Simulation summary

Calculations on oxygen vacancy (V_O) close to the interface between amorphous HfO2 and amorphous SiO2 (model 2) (0.3 Å deep in a-HfO2, measured from interface 1) with HISS (remark: one site in one model; a metastable level in HSE06; the same calculation in HSE06 missed its lab check) yield a +1/0 trap level above the valence band edge of amorphous HfO2 of 3.27 eV.